Simulation summary

Compound, System, Functional, Remark, Result
one extra H2O molecule (intact or dissociated into two OH groups) in a-InGaZnO4 (cooling rate 270 K/ps), "at a site beside a void where it rests at charge 0 as two hydroxyls, with O bonded to Ga at 1.97 Å, In at 2.31 Å, In at 2.33 Å, and O bonded to Ga at 1.94 Å, In at 2.22 Å, Fermi level at the conduction band minimum, against water vapour", HSE06 (relaxed in HSE06), "a learned potential made the glass; not checked against measurements, and a related check on crystals missed; without dispersion; one site in one model", E_f (q = 0) -0.99 eV
CH2C(CH2)CH2O/Ru(0001), -, RPBE//rev-vdW-DF2, the same calculation in rev-vdW-DF2 missed its lab check, formation energy w.r.t. CH4(g) + H2O(g) + H2(g) 4.90 eV
CH3N/Mo(110), -, optB88-vdW//rev-vdW-DF2, the same calculation in rev-vdW-DF2 missed its lab check, formation energy w.r.t. CH4(g) + NH3(g) + H2(g) -0.73 eV
CCCCC adsorbed on Ir(111), -, optB88-vdW//rev-vdW-DF2, the same calculation in rev-vdW-DF2 missed its lab check, formation energy w.r.t. CH4(g) + H2(g) 8.95 eV
CH3C(C)NH2/Rh(111), -, r2SCAN+rVV10//rev-vdW-DF2, the same calculation in rev-vdW-DF2 missed its lab check; the slab's lower magnetic state isn't used, formation energy w.r.t. CH4(g) + NH3(g) + H2(g) 2.16 eV